ScTe$_{4}$ in P4/mcc | linear response in PBEsol | total EPC strength: 0.43
NbZrGe in I4/mmm | DFT-r2SCAN | volume: 18.6 Å3/atom